Simulation summary

With r²SCAN, we obtain for MoCuAl (Fmmm) (on the lattice of RuCuAl) a density of states within about 0.2 eV of the Fermi level of 0.441 states/eV per atom, a Drude plasma energy (mean over directions) of 4.018 eV and a resistivity times mean free path, ρλ (mean over directions) of 14.85 10⁻¹⁶ Ω m².